BiSb7Te12 (C2/m), H in an interstitial position by hybrid DFT (HSE06) → (−/+) CTL above the VBM 0.37 eV, (−/+) CTL below the CBM 0.12 eV
calcium copper scandium telluride (CaCuScTe3) (P21/m) by r²SCAN + SOC (remark: The undoped crystal's own electrons and holes change the coefficient by 10 μV/K or more up to 10¹⁹ per cm³ at 600 K and up to 10²⁰ at 900 K, and the second set's often at heavier doping and lower temperature too. Those values, of which some even have their sign reversed, hang on the gap, and on giving electrons and holes the same relaxation time. r2SCAN usually makes a gap too narrow. HSE06 gives these bands a gap of 0.70 eV) → thermoelectric power of the undoped crystal at room temperature 12 μV K⁻¹
Mg2Pd3Hg (Cmmm) by DFT (r2SCAN) → magnitude of e²qQ/h at the Hg site 62.9 MHz, frequency of the uppermost Hg NQR line 32.5 MHz
1L-BiTeBr/1L-In2Se3-tet by HSE06 with a spin-orbit shift (remark: unreliable, as it has next to no gap) → calculated bandgap of In2Se3-tet 1.504 eV, calculated bandgap of BiTeBr 1.226 eV
LaY2Ni intermetallic (Pnma) by DFT (r2SCAN) → Vzz(La) 10.2 ×10²¹ V/m², electric field gradient asymmetry η at the lanthanum nucleus 0.14, magnitude of e²qQ/h at the La site 50.8 MHz, frequency of the uppermost La NQR line 10.9 MHz, Vzz(Y) 4.06 ×10²¹ V/m², electric field gradient asymmetry η at the yttrium nucleus 0.74
monolayer PbI2/As(0001) interface by r²SCAN+rVV10 with HSE06 band edges (remark: this method failed a lab check: a barrier's change between two contacts, against spectra) → φBn 0.068 eV
barium silver silicide (Ba2AgSi) (R3m) by r²SCAN+rVV10 → shortest Ag–Si bond length 2.67 angstrom, shortest Ba–Si bond length 3.37 angstrom, shortest Ba–Ag bond length 3.38 angstrom
La3BCCl3 (P-1) by DFT (r2SCAN) → magnetization M 0.00 μB per atom
chromium vanadium telluride (CrVTe4) (C2/m) by r²SCAN + SOC → orbital magnetic moment of chromium with spins along [−0.04 0 1] 0.018 Bohr magnetons, orbital magnetic moment of vanadium with spins along [−0.04 0 1] -0.040 Bohr magnetons, Cr orbital moment for magnetization along the b axis 0.020 Bohr magnetons
Li4RhIrGa2 intermetallic (P-4m2), 193Ir Mössbauer spectrum by DFT (r2SCAN) → quadrupolar splitting for Ir -0.07 mm/s, Vzz(Ir) -0.48 ×10²¹ V/m², electric field gradient asymmetry η at the iridium nucleus 0.00
ScHfIrAu intermetallic (P4mm) by DFT (r2SCAN) → magnitude of e²qQ/h at the Hf site 229 MHz, frequency of the uppermost Hf NQR line 49.0 MHz, Vzz(Ir) -7.30 ×10²¹ V/m², electric field gradient asymmetry η at the iridium nucleus 0.00, magnitude of e²qQ/h at the Ir site 144 MHz, frequency of the uppermost Ir NQR line 72.1 MHz
Zn2Ge2As3P (C2) by DFT (r2SCAN) → polaron-renormalized hole effective mass 0.28 m₀
Pd14PtAg (Amm2) by r²SCAN + SOC → orbital moment of Pt for a-axis magnetisation 0.179 Bohr magnetons
hafnium cobalt phosphide (HfCo2P2) (I4/mmm) by r²SCAN + SOC → MCA constant 0.67 MJ/m³, magneto-crystalline anisotropy energy E_MCA 0.13 meV per magnetic atom
Sr2Pt2Au (C2/c) by DFT (r2SCAN) → Vzz(Au) -25.7 ×10²¹ V/m², electric field gradient asymmetry η at the gold nucleus 0.20, magnitude of e²qQ/h at the Au site 340 MHz, frequency of the uppermost Au NQR line 171 MHz
Sn3O4 (P42/mbc) by r²SCAN + SOC → Seebeck coefficient along a at zero doping and T = 900 K -664 μV K⁻¹, intrinsic Scc(900 K) -628 μV K⁻¹